* hydroxylated rutile SnO2(110), with 4.7 terminal OH and 4.7 bridging OH per nm², ordered monolayer of the silanetriol C10H7F17O3Si (O-H* + R-Si(OH)3 → O-Si(OH)2R* + H2O, R = 1H,1H,2H,2H-perfluorodecyl), surface density 3.11 molecules per nm², 2 in each cell: r2SCAN+rVV10 on rev-vdW-DF2 geometries (remark: not checked against measurements; sensitive to the slab's thickness; the silanes aren't cross-linked) energy change per molecule on reaction of the gas with the uncoated surface (negative if energy is released) -1.41 eV
* α-quartz SiO$_2$ (space group #154), Hf at the Si position paired with interstitial Na, charge 0, spin 1/2, about C1 symmetry, nucleus: O with 1 Si at 1.60 Å and 1 Hf at 1.95 Å, 1.95 Å from the atom with the most spin: r2SCAN on HSE06 geometries (remark: this charge is never the stable one) ¹⁷O quadrupolar coupling constant C$_Q$ -2.49 MHz, Voronoi atomic spin population ρ 0.049 electrons
* multilayer MoSe$_2$ (layers: 5, stacking: AbA BcB AbA CaC AbA), anion positions in capital letters, lowest atomic plane first: LDA (remark: not checked against measurements) a (fixed at the monolayer value) 3.244 Å, change in electrostatic potential from the bottom vacuum to the top vacuum -1.9 mV, vertical 2D polarization (up is positive) -0.017 pC/m
* gas-phase dissociation Pt(CO)2(NMe3) → Pt(CO)(NMe3) + CO: B2GP-PLYP-D3(BJ)//ωB97X-D3(BJ) (remark: not checked against measurements) D_0 0.67 eV
* bare Ru(0001), C atom (in CH3; bonded to 3 H, and to 3 Ru of the surface) of reacted SiMe3(NHSiMe3) (split into C5H16NSi2 (on Ru) and CH3 (on Ru)), coverage 0.99 per nm²: PBEsol ΔSCF on r2SCAN+rVV10 geometries (remark: not checked against measurements; other products may be lower) core-level C 1s binding-energy shift (relative to C bonded to 3 H and Si in gaseous SiMe3(NHSiMe3), after adding the adsorbate-free surface's work function) 0.19 eV
* theta-Al$_2$O$_3$, Sn hopping between interstitial positions, path: the lowest for long-range travel along one line, charge 0: r²SCAN (remark: not checked against measurements) migration barrier 0.51 eV
* F-43m GaSb host with silicon incorporated at 3.12% of the antimony lattice positions (5.5×10²⁰ cm⁻³), neutral dopant repeated periodically, cell clamped at the dopant-free r2SCAN+rVV10 lattice, SO coupling ignored: TASK on r2SCAN geometries (remark: not checked against measurements) valence-band shift ΔE$_v$ relative to the undoped crystal, aligned at the host cores 0.051 eV, spectral weight retained by the valence band edge 100 %, atom-projected weight of Si at the valence band edge E$_V$ 1.3 %, dopant-induced CB edge shift (host-core reference) 0.063 eV, conduction-band-edge spectral weight after doping 99 %, percentage contribution of silicon to the conduction band minimum (CBM) 1.0 %
* W diffusion in bulk fcc Rh: r²SCAN (remark: this method missed its lab check) substitutional W energy relative to the most stable W site there 0.00 eV, ΔE(W_Rh–V_Rh) vs. the lowest-energy W configuration there 1.73 eV